Computed values

r2SCAN+rVV10 predicts that MoO2Cl2 bound to hydroxylated monoclinic HfO2(-111), areal OH densities: terminal 2.3/nm², bridging 2.3/nm² (associative (non-dissociative) adsorption at 0.76 nm⁻²) has a slab deformation energy of 1.41 eV, a molecular deformation energy on adsorption of 1.99 eV, an interaction energy of adsorbate and substrate frozen in their adsorbed geometries of -5.81 eV, a nonlocal dispersion component of E_ads of -0.52 eV, a ΔZPE of adsorption of 0.04 eV and a highest harmonic vibrational frequency of the adsorbate of 1019 1/cm. r2SCAN+rVV10 gives HexSH adsorbed on diamond(100)-(2×1), with one H on each dimer atom (coverage 0.99 per nm², intact) a slab deformation energy of 0.00 eV, a molecular deformation energy on adsorption of 0.01 eV, an interaction energy of adsorbate and substrate frozen in their adsorbed geometries of -0.57 eV and a nonlocal dispersion component of E_ads of -0.47 eV. r2SCAN+rVV10 predicts that AlMe3 adsorbed on α-quartz SiO2(10-10) with 7.6 vicinal silanols per nm² (associative (non-dissociative) adsorption at 0.76 nm⁻²) has a slab deformation energy of 0.35 eV, a molecular deformation energy on adsorption of 0.26 eV, an interaction energy of adsorbate and substrate frozen in their adsorbed geometries of -1.76 eV and a nonlocal dispersion component of E_ads of -0.31 eV. r2SCAN+rVV10 predicts that SiH3(NMe2) adsorbed on TiN(111), with a full layer of O in the places of the next N, and H on one O in three (coverage 1.08 per nm², intact) (remark: an idealized termination) has a slab deformation energy of 0.24 eV, a molecular deformation energy on adsorption of 0.08 eV, an interaction energy of adsorbate and substrate frozen in their adsorbed geometries of -1.26 eV and a nonlocal dispersion component of E_ads of -0.38 eV. r2SCAN+rVV10 predicts that Hf(OEt)4 adsorbed on hydroxylated monoclinic ZrO2(-111), with 4.5 bridging OH per nm² (associative (non-dissociative) adsorption at 0.56 nm⁻²) (remark: a bond of the surface opens) has a slab deformation energy of 1.41 eV, a molecular deformation energy on adsorption of 2.23 eV, an interaction energy of adsorbate and substrate frozen in their adsorbed geometries of -7.90 eV and a nonlocal dispersion component of E_ads of -0.99 eV. r2SCAN+rVV10 gives RuCp2 adsorbed on Si(110), with one H on each top Si atom (associative (non-dissociative) adsorption at 0.80 nm⁻²) a slab deformation energy of 0.00 eV, a molecular deformation energy on adsorption of 0.00 eV, an interaction energy of adsorbate and substrate frozen in their adsorbed geometries of -0.39 eV and a nonlocal dispersion component of E_ads of -0.32 eV. r2SCAN+rVV10 predicts that MoCl5 on O-precovered Mo(110) (half monolayer, threefold hollows, 2×1 periodicity) (associative (non-dissociative) adsorption at 0.89 nm⁻²) (remark: partly dissociated, with a bond stretched by over 18%; at best metastable, as a reacted form is lower in r2SCAN+rVV10) has a slab deformation energy of 0.16 eV, a molecular deformation energy on adsorption of 0.70 eV, an interaction energy of adsorbate and substrate frozen in their adsorbed geometries of -3.37 eV, a nonlocal dispersion component of E_ads of -0.62 eV, a ΔZPE of adsorption of 0.01 eV and a highest harmonic vibrational frequency of the adsorbate of 432 1/cm. r2SCAN+rVV10 gives AlCl3 on amorphous Si3N4 (4.3 NH2 and 4.3 NH per nm²) (associative (non-dissociative) adsorption at 0.86 nm⁻²) (remark: one small patch, and a learned potential made the glass; the surface is metastable, as it has a lower form) a slab deformation energy of 0.58 eV, a molecular deformation energy on adsorption of 0.72 eV, an interaction energy of adsorbate and substrate frozen in their adsorbed geometries of -3.83 eV, a nonlocal dispersion component of E_ads of -0.35 eV, a ΔZPE of adsorption of 0.03 eV and a highest harmonic vibrational frequency of the adsorbate of 590 1/cm. r2SCAN+rVV10 predicts that acetone adsorbed on amorphous Al2O3 with 7.2 OH per nm² (coverage 0.90 per nm², intact) (remark: one small patch, and a learned potential made the glass; the surface is metastable, as it has a lower form) has a slab deformation energy of 0.56 eV, a molecular deformation energy on adsorption of 0.09 eV, an interaction energy of adsorbate and substrate frozen in their adsorbed geometries of -1.82 eV and a nonlocal dispersion component of E_ads of -0.24 eV. r2SCAN+rVV10 predicts that WF6 adsorbate on a bare α-MoO3(010) slab (associative (non-dissociative) adsorption at 0.77 nm⁻²) has a slab deformation energy of 0.01 eV, a molecular deformation energy on adsorption of 0.01 eV, an interaction energy of adsorbate and substrate frozen in their adsorbed geometries of -0.42 eV and a nonlocal dispersion component of E_ads of -0.28 eV. r2SCAN+rVV10 predicts that Pt(111) with adsorbed HfCl4 and no other surface species or termination layer (associative (non-dissociative) adsorption at 0.94 nm⁻²) has a slab deformation energy of 0.21 eV, a molecular deformation energy on adsorption of 2.52 eV, an interaction energy of adsorbate and substrate frozen in their adsorbed geometries of -4.74 eV, a nonlocal dispersion component of E_ads of -0.80 eV, a ΔZPE of adsorption of 0.02 eV and a highest harmonic vibrational frequency of the adsorbate of 367 1/cm. r2SCAN+rVV10 predicts that atomic Cl adsorbed on bare CoSi2(111), ending in a Si-Co-Si trilayer (coverage of 0.91 nm⁻²) has a slab deformation energy of 0.19 eV, an interaction energy of adsorbate and substrate frozen in their adsorbed geometries of -3.64 eV, a nonlocal dispersion component of E_ads of -0.15 eV, a ΔZPE of adsorption of 0.03 eV and a highest harmonic vibrational frequency of the adsorbate of 453 1/cm.